With rev-vdW-DF2, we obtain for an ordered monolayer of the phosphonic acid C11H23O3P (R-PO(OH)2 → RPO3H* + ½ H2, R = undec-10-enyl) on clean Ni(111) single-crystal surface (remark: this kind of calculation missed its lab check) a coverage Γ of lowest E per molecule (tested at 3.21, 3.85 and 4.81) of 4.81 molecules/nm².

With r2SCAN+rVV10 on rev-vdW-DF2 geometries, we obtain for an ordered monolayer of the carboxylic acid C11H5F17O2 (R-COOH → RCOO* + H*, R = 1H,1H,2H,2H-perfluorodecyl, H* on a surface anion) on bare GaN(10-10) (remark: this kind of calculation missed its lab check) a coverage Γ of lowest E per molecule (tested at 2.03, 2.43 and 3.04) of 3.04 molecules/nm².

Calculations on an ordered monolayer of the sulfonic acid C4H10O3S (R-SO3H → RSO3* + H*, R = butyl, H* on a surface anion) on clean (1-102) facet of α-phase Al2O3 with optB88-vdW on rev-vdW-DF2 geometries (remark: this kind of calculation missed its lab check) yield a packing density with the lower energy per molecule (2.74 vs. 4.11) of 4.11 molecules/nm².